{"compound": "GaB5As6", "space_group": "Pmm2", "method": "r²SCAN+D3(BJ)", "mean atomic volume [A^3/atom]": 14.8}
{"compound": "monoclinic Co3Fe2Ni", "space_group": "Cm", "system": "(100)-plane biaxial strain: +1.5%", "method": "GGA-PBE", "mean atomic volume [A^3/atom]": 11.5}